| Formula | Space group | Case | Method | Remark | Formation energy [eV] |
|---|---|---|---|---|---|
| S8Ta2VW | Imm2 | neutral tantalum monovacancy (v(Ta)), relative to the pure elements, supercell of 24 atoms | PET-MAD-S 1.6 (machine-learned potential) | doubtful: it includes the strain energy of another functional's geometry | 5.62 |
| HfS2Se2V | Cm | neutral selenium monovacancy (v(Se)) (next to 1 Hf and 2 V), relative to the pure elements, supercell of 36 atoms | r2SCAN+D3(BJ) | - | 0.74 |
| Cu14InZn | P4/mmm | neutral hydrogen interstitial defect (H(i)), relative to the pure elements, supercell of 32 atoms | PBEsol | - | 0.17 |
| In6GaAlN8 | Pm | neutral N interstitial, 32-atom cell, from the pure elements | r2SCAN+rVV10 | doubtful: it includes the strain energy of another functional's geometry | 2.41 |
| S2TeZn3 | R3m | neutral tellurium monovacancy (V(Te)), relative to the pure elements, supercell of 24 atoms | r²SCAN | - | 2.54 |
| As2Ni2O8Sr | R-3 | neutral arsenic on the nickel site (As(Ni)), relative to the pure elements, supercell of 52 atoms | r2SCAN+rVV10 | doubtful: it includes the strain energy of another functional's geometry | 4.01 |
| chalcopyrite zinc germanium dinitride | - | neutral oxygen interstitial defect (O(i)), relative to the pure elements, supercell of 32 atoms | TM | doubtful: it includes the strain energy of another functional's geometry | 1.74 |
| HC2N3 | Cmc21 | neutral lithium interstitial defect (Li(i)), relative to the pure elements, supercell of 72 atoms | LDA | doubtful: it includes the strain energy of another functional's geometry | 2.66 |
| CaScSe2 | P4/nmm | neutral carbon interstitial defect (C(i)), relative to the pure elements, supercell of 32 atoms | HSE06 | doubtful: it includes the strain energy of another functional's geometry | 1.84 |
| BaIn4Ga3 | P4/mmm | neutral Ga vacancy (8-fold site), 32-atom cell, from the pure elements | PBEsol | - | 0.18 |
| BIn2LaRu2 | P4/mmm | neutral lanthanum monovacancy (V(La)), relative to the pure elements, supercell of 24 atoms | r²SCAN | - | 3.21 |
| CoSe2Zr6 | P31m | neutral selenium monovacancy (V(Se)), relative to the pure elements, supercell of 27 atoms | PBEsol | - | 4.66 |
| InNZr3 | Cmcm | neutral indium monovacancy (V(In)), relative to the pure elements, supercell of 30 atoms | r²SCAN | - | 2.97 |
| CN4V2W3 | P3m1 | neutral vanadium on the tungsten site (site 3 of 3), relative to the pure elements, supercell of 40 atoms | PET-OMat-S (machine-learned potential) | - | -2.25 |
| GaIn2Mg5 | C2/m | neutral gallium monovacancy (V(Ga)), relative to the pure elements, supercell of 32 atoms | PET-MAD-S 1.6 (machine-learned potential) | - | 1.40 |
| AuGaOY4 | P21/m | neutral gold monovacancy (V(Au)), relative to the pure elements, supercell of 28 atoms | vdW-DF-C09 | doubtful: it includes the strain energy of another functional's geometry | 3.15 |
| MoNbP3Ta | Cm | neutral phosphorus monovacancy (V(P)) (next to 3 Mo, 2 Nb and 1 Ta), relative to the pure elements, supercell of 36 atoms | r2SCAN+SOC | doubtful: it includes the strain energy of another functional's geometry | 3.83 |
| MoP2Pd | P63/mmc | neutral palladium on the molybdenum site (Pd(Mo)), relative to the pure elements, supercell of 32 atoms | PET-OMat-S (machine-learned potential) | - | 1.68 |
| Ti6NbMoC4 | R3m | neutral Nb-on-Ti antisite (site 2 of 2), 24-atom cell, from the pure elements | HSE06 | doubtful: it includes the strain energy of another functional's geometry | 0.33 |
| silicon(IV) oxide | P1 | neutral carbon interstitial defect (C(i)), 24-atom simulation cell, O-rich chemical potentials | SevenNet-0 (machine-learned potential) | - | 3.62 |
| GaPdRhTi | I-4m2 | neutral gallium monovacancy (V(Ga)), relative to the pure elements, supercell of 32 atoms | r²SCAN | - | 2.20 |
| Cl3LiZn | C2/m | neutral xenon interstitial defect (Xe(i)), relative to the pure elements, supercell of 30 atoms | mBEEF | doubtful: it includes the strain energy of another functional's geometry | 2.72 |
| N4Sc3Ti | Cmmm | neutral scandium monovacancy (V(Sc)) (site 1 of 2), relative to the pure elements, supercell of 32 atoms | MACE-MPA-0 (machine-learned potential) | - | 4.80 |
| Pt5Rh6Ta | Cmmm | neutral platinum monovacancy (V(Pt)) (site 2 of 3), relative to the pure elements, supercell of 36 atoms | r²SCAN | - | 2.20 |
| In2Mg7 | P-31m | neutral oxygen interstitial defect (O(i)), 27-atom simulation cell, In-rich chemical potentials | MACE-MPA-0 (machine-learned potential) | - | -4.67 |
| C5MoSi2Ti2 | R3m | neutral titanium on the silicon site (Ti(Si)) (site 2 of 2), relative to the pure elements, supercell of 40 atoms | HSE06 | doubtful: it includes the strain energy of another functional's geometry | -0.23 |
| CaCu4Si3 | P4/mmm | neutral calcium monovacancy (V(Ca)), relative to the pure elements, supercell of 32 atoms | PET-OMat-S (machine-learned potential) | - | 3.38 |
| W2GaSi3 | P4mm | neutral Si vacancy (next to 4 Ga, 1 Si and 5 W), 24-atom cell, from the pure elements | PET-MAD-S 1.6 (machine-learned potential) | - | 2.81 |
| ordered YSc0.5Al0.5N2 | I-4 | neutral scandium on the aluminum site (Sc(Al)), relative to the pure elements, supercell of 40 atoms | PET-OMat-S (machine-learned potential) | - | -0.96 |
| In3La9O2 | P-3m1 | neutral oxygen monovacancy (V(O)), relative to the pure elements, supercell of 28 atoms | r²SCAN | - | 6.47 |
| Al2S2Se | I41md | neutral S vacancy, 40-atom cell, from the pure elements | LDA | doubtful: it includes the strain energy of another functional's geometry | 3.92 |
| potassium tetrafluoroargentate | I4/mcm | neutral potassium monovacancy (V(K)), relative to the pure elements, supercell of 24 atoms | MACE-MPA-0 (machine-learned potential) | doubtful | 6.00 |